DFT results

## Co₂ZrIn (Fm-3m)
r2SCAN results
ε_2 at 0.5 eV excluding the intraband (Drude) term: 19
ε_2 at 0.75 eV excluding the intraband (Drude) term: 18
ε_2 at 1 eV excluding the intraband (Drude) term: 18
ε_2 at 1.25 eV excluding the intraband (Drude) term: 15
ε_2 at 1.5 eV excluding the intraband (Drude) term: 15
ε_2 at 2 eV excluding the intraband (Drude) term: 18

## HfPd7Ga2 (I4/mmm)
r2SCAN results
ε_2 at 3 eV excluding the intraband (Drude) term: 14
ε_2 at 5 eV excluding the intraband (Drude) term: 7.5

## Ca₃Au₂Ge₃ (Cmcm)
r2SCAN results
ε_2 at 3 eV excluding the intraband (Drude) term: 14
ε_2 at 5 eV excluding the intraband (Drude) term: 5.9

## Pd₈Ga₂Ge (C2/m)
r2SCAN results
ε_2 at 0.5 eV excluding the intraband (Drude) term: 105
ε_2 at 0.75 eV excluding the intraband (Drude) term: 42
ε_2 at 1 eV excluding the intraband (Drude) term: 28
ε_2 at 1.25 eV excluding the intraband (Drude) term: 25
ε_2 at 1.5 eV excluding the intraband (Drude) term: 23
ε_2 at 2 eV excluding the intraband (Drude) term: 18

## Hf₂Ni₃AgAl₂ (P3m1)
r2SCAN results
ε_2 at 0.5 eV excluding the intraband (Drude) term: 35
ε_2 at 0.75 eV excluding the intraband (Drude) term: 36
ε_2 at 1 eV excluding the intraband (Drude) term: 33
ε_2 at 1.25 eV excluding the intraband (Drude) term: 21
ε_2 at 1.5 eV excluding the intraband (Drude) term: 15
ε_2 at 2 eV excluding the intraband (Drude) term: 13

## YAg₂Si₂ (I4/mmm)
r2SCAN results
ε_2 at 3 eV excluding the intraband (Drude) term: 13
ε_2 at 5 eV excluding the intraband (Drude) term: 9.0

## Ta₂RhGa₃ (P6₃/mmc)
r2SCAN results
ε_2 at 0.5 eV excluding the intraband (Drude) term: 46
ε_2 at 0.75 eV excluding the intraband (Drude) term: 37
ε_2 at 1 eV excluding the intraband (Drude) term: 33
ε_2 at 1.25 eV excluding the intraband (Drude) term: 34
ε_2 at 1.5 eV excluding the intraband (Drude) term: 27
ε_2 at 2 eV excluding the intraband (Drude) term: 18

## PdPt₃Ag₂ (P-3m1)
r2SCAN results
ε_2 at 0.5 eV excluding the intraband (Drude) term: 78
ε_2 at 0.75 eV excluding the intraband (Drude) term: 61
ε_2 at 1 eV excluding the intraband (Drude) term: 35
ε_2 at 1.25 eV excluding the intraband (Drude) term: 28
ε_2 at 1.5 eV excluding the intraband (Drude) term: 24
ε_2 at 2 eV excluding the intraband (Drude) term: 16